{"compound": "Ag4CuLa8Mg2Zn", "space_group": "P2/m, No. 10", "method": "HSE06", "density of states within about 0.4 eV of the Fermi level [states/eV per atom]": 0.846}
{"compound": "BiCsRbTl", "system": "(010)-oriented slab, about 9 Å thick (on the ordered crystal's own axes), with Na for the outermost Rb", "method": "PBEsol", "ionization potential [eV]": 2.19}
{"compound": "AuLaSi", "space_group": "P6_3/mmc, No. 194", "method": "HSE06", "elastic constant C33 [GPa]": 111.7, "elastic constant C44 [GPa]": 45.61, "Poisson's ratio (Hill average)": 0.278}
{"compound": "ordered TiW0.5Mo0.5S4", "space_group": "Imm2, No. 44", "system": "neutral W-on-Ti antisite defect (WTi), 24-atom cell, from the pure elements", "method": "rVV10", "defect formation energy [eV]": 1.74}
{"compound": "CuIn5(100)", "space_group": "I4/mcm, No. 140", "system": "7.0 Å film", "method": "r2SCAN+SOC", "remark": "doubtful: it includes the strain energy of another functional's geometry", "surface energy [J/m²]": 0.51}
{"compound": "Mg6Pt5Au", "space_group": "P2/m", "method": "r2SCAN+SOC", "density of states within about 0.4 eV of the Fermi level [states/eV per atom]": 0.227}
{"compound": "As2Cu2Sr", "system": "(100)-oriented slab, about 11 Å thick (on the ordered crystal's own axes), with Ag for the outermost Cu", "method": "r2SCAN", "work function [eV]": 3.92}
{"compound": "ScAu4Zn3", "space_group": "P4/mmm", "method": "OFR2", "density of states within about 0.4 eV of the Fermi level [states/eV per atom]": 0.356}
{"compound": "α-LiNbO6W", "method": "optPBE-vdW", "calculated band gap [eV]": 2.51}
{"compound": "RuZn2Si", "system": "(10-10) film, about 10 Å thick (on the ordered crystal's own axes), with Rh for the outermost Ru", "method": "PBEsol", "work function [eV]": 4.33}
{"compound": "ordered Cd0.4Zn0.6Se", "space_group": "I-4m2, No. 119", "system": "substitutional Au on the Zn site (AuZn) (site 1 of 2), 1 in 9", "method": "r2SCAN+SOC", "remark": "doubtful: it includes the strain energy of another functional's geometry", "substitution energy [eV]": 2.54}
{"compound": "BaNiO6SbSr", "space_group": "F-43m, No. 216", "method": "SCAN", "density of states within about 0.4 eV of the Fermi level [states/eV per atom]": 0.157}
{"compound": "As2PdZr", "space_group": "P4/nmm, No. 129", "method": "PBEsol", "volume [Å³ per atom]": 17.1}
{"compound": "AgGa2Sc2", "space_group": "C2/m, No. 12", "system": "substitutional Ti on the Sc site (TiSc) (next to 4 Ag and 6 Ga), 1 in 12", "method": "PET-OMAD-S (machine-learned potential)", "substitution energy [eV]": 0.79}
{"compound": "Co2Ni5Pt2(001)", "space_group": "C2/m, No. 12", "system": "10.8 Å film", "method": "r2SCAN+rVV10", "work function [eV]": 5.09}
{"compound": "MgRhY2", "space_group": "P4/mmm, No. 123", "system": "substitutional Ca on the Mg site (CaMg), 1 in 8", "method": "r2SCAN+rVV10+SOC", "remark": "doubtful: it includes the strain energy of another functional's geometry", "substitution energy [eV]": 0.81}
{"compound": "HfSn2S6", "space_group": "C2/m", "system": "sheet, 2 layers", "method": "r2SCAN+D3(BJ)", "calculated smallest direct gap [eV]": 1.824}
{"compound": "ordered Rb1.5K0.5ZnGe", "space_group": "Pm, No. 6", "system": "substitutional Sr on the Rb site (SrRb) (site 3 of 3), 1 in 12", "method": "r2SCAN", "remark": "doubtful", "net spin moment of the cell [μB]": 0.254, "largest spin moment on one atom [μB]": 0.016}
{"compound": "Ca3Co4Ga2", "space_group": "C2/m, No. 12", "method": "HSE06", "density of states within about 0.2 eV of the Fermi level [states/eV per atom]": 0.332, "spin polarisation near the Fermi level [%]": 27.92, "largest spin moment on one atom [μB]": 1.852}
{"compound": "Ge2In4Sr3(110)", "space_group": "C2/m, No. 12", "system": "4.3 Å film", "method": "PET-OMat-S (machine-learned potential)", "surface energy [J/m²]": 0.55}
{"compound": "YTe2", "system": "(100) film, about 11 Å thick, with S for the outermost Te", "method": "PBEsol", "mean distance to the nearest neighbour [Å]": 2.930, "height between the outermost atoms [Å]": 9.778, "distance from a replaced site to the nearest atom of the rest of the film [Å]": 2.585}
{"compound": "HfPd8Al2", "space_group": "Immm", "system": "(001) surface, 12.2 Å film", "method": "r2SCAN", "surface energy [J/m²]": 1.60}
{"compound": "C4MoSi2Ta", "space_group": "P3m1, No. 156", "method": "r2SCAN", "energy of formation [eV per atom]": 0.02}
{"compound": "AsPd2Te(001)", "space_group": "P2_1/c, No. 14", "system": "8.6 Å film", "method": "PBEsol", "surface energy [J/m²]": 0.90}
{"compound": "Au2Ba3Ge4(001)", "space_group": "C2/m, No. 12", "system": "9.0 Å film", "method": "HSE06", "work function [eV]": 3.25}
{"compound": "GeIn6N8Zn", "space_group": "Pm, No. 6", "system": "substitutional Cd on the In site (CdIn) (site 6 of 6), 1 in 12", "method": "HSE06", "remark": "doubtful: it includes the strain energy of another functional's geometry", "substitution energy [eV]": 2.74}
{"compound": "MoSTe", "space_group": "Pmmn, No. 59", "system": "two-dimensional structure, 1 layer", "method": "rVV10", "ionization potential [eV]": 5.27}
{"compound": "WNi4", "space_group": "I4/m", "system": "Mo substituting for W, 25% Mo", "method": "LAK", "density of states within about 0.4 eV of the Fermi level [states/eV per atom]": 0.966}
{"compound": "ordered MgGeP0.5SbAs0.5", "space_group": "C2, No. 5", "method": "GLLB-SC", "mean electron mass [electron masses]": 0.13}
{"compound": "Al2As2B2PSb", "space_group": "P1, No. 1", "method": "r2SCAN", "mean distance from Sb to its 4 nearest neighbours [Å]": 2.442}
{"compound": "Ir2Mg6Rh", "system": "(0001)-oriented slab, about 8 Å thick (on the ordered crystal's own axes), with In for the outermost Mg", "method": "LDA", "density of states within about 0.2 eV of the Fermi level [states/eV per atom]": 0.278}
{"compound": "KS2Sm", "space_group": "R-3m, No. 166", "method": "PBEsol+SOC", "net moment [μB per atom]": 1.24}